Within r²SCAN ΔSCF on r²SCAN+rVV10 geometries, a surface W atom (bonded to 10 W, and to F of the adsorbate; level with the adsorbate-free surface's top heavy atom) beside intact adsorbed hexafluoroacetylacetone (enol) on pristine tungsten (110) substrate (at a coverage of 0.88/nm²) (remark: its lab check passed, but had no case like this) is found to have a W 4f7/2 binding energy (referenced to the Fermi level, calibrated to one measured line) of 31.24 eV, a W 4f7/2 chemical shift referenced to the substrate's own W 4f7/2 line of -0.15 eV, an initial-state contribution to the substrate-referenced tungsten 4f7/2 binding-energy shift of 0.02 eV and a W 4f7/2 core-level shift from the substrate line (final-state part only) of -0.17 eV.